First-principles data

B2 HfRu (Pm-3m); WC; density of states N(E) averaged over approximately EF ± 0.2 eV: 0.235 states/eV per atom; ⟨vF⟩: 6.865 10⁵ m/s; Drude ħω_p (rms average over x, y and z): 4.129 eV; orientation-averaged ρλ product: 23.49 10⁻¹⁶ Ω m²
ScNi5 (P6/mmm); PBEsol; net magnetic moment μ: 0.26 Bohr magnetons per atom
Cu6 Ni1 O4 (P2_12_12); PBE+U; maximum spin magnetic moment on a single atom: 1.750 μB
lithium metaniobate (LiNbO3) (R-3c), under an applied pressure of 16 GPa; PBEsol; calculated direct gap Eg,dir: 2.797 eV [expt.: LiNbO3 (R3c) at ambient pressure: smallest direct gap = 4.3 eV (single crystal, 298 K, direct transition)]
Ga3 In1 N4 (Pm-3m); PBE; calculated density: 7.340 g cm⁻³; average nearest-neighbor distance ⟨dNN⟩: 2.207 Å; lattice parameter a: 4.414 Å; mean bond length between the In site and its 6 nearest neighbours: 2.207 Å
Nb1 Sn1 Te4, freestanding sheet; WC (remark: doubtful: it includes the strain energy of another functional's geometry); formation enthalpy: -0.19 eV atom⁻¹
In6 S5 Te1, freestanding sheet, uniaxial strain εxx = +1.5%, x ∥ shortest lattice vector; HSE06@PBE (remark: doubtful); ionization energy: 6.73 eV
B3 Fe2 W1 (Cmcm); SevenNet-l3i5 (machine-learned potential); softest optical mode frequency at q = 0 (negative if unstable): 93.97 cm⁻¹